First-principles data

## MgInBi [F-43m]
DFT-LDA results
E_form: -0.09 eV per atom

## ordered GaAs₀.₅Sb₀.₅ [Cm], -1.5% uniaxial strain along [100]
DFT (PBEsol) results
lowest zone-center optical phonon frequency (negative if imaginary): 42.66 1/cm

## V₅Mo intermetallic [P3̄m1], +1.2% biaxial strain in the (0001) plane
DFT (PBEsol) results
remark: without LO-TO splitting
highest optical phonon frequency at Γ: 287 1/cm

## ScAg₂Sb (scandium silver antimonide) [P4/mmm]
DFT (PBEsol) results
C13: 65.76 GPa
C33: 111.3 GPa
C44: 35.88 GPa
direction-averaged Drude plasma frequency: 4.224 eV
ab-plane unscreened plasma frequency: 4.718 eV
Drude plasma energy ħω_p along the c axis: 2.998 eV

## Sc3CoAl3Ge2 [P-62m], +1.5% biaxial strain in the (10-10) plane
r2SCAN meta-GGA results
volume per atom: 17.1 Å³ per atom

## HfZr₂N₄ (hafnium zirconium nitride) [Cm]
HSE06 hybrid DFT results
remark: doubtful: it includes the strain energy of another functional's geometry
ΔE_mix vs. C2/m Hf₃N₄ and C2/m Zr₃N₄: 1.993 meV/atom

## Cs₄SnPb₃Sb₄ (cesium tin lead antimonide) [P3m1]
PET-MAD-S 1.6 (machine-learned potential) results
C44: 14.47 GPa
highest Γ-point phonon frequency of the simulation cell: 145.2 1/cm
ΔE_mix vs. P3m1 CsSnSb and P3m1 CsPbSb: 0.807 meV/atom
Voigt-Reuss-Hill Poisson ratio ν_VRH: 0.268
vL (polycrystal): 2.476 km/s
transverse sound velocity vt of the polycrystalline aggregate: 1.394 km/s

## Sr₂MgSb₂ (strontium magnesium antimonide) [Cmc2₁]
AM05 results
lowest zone-center optical phonon frequency (negative if imaginary): 57.90 1/cm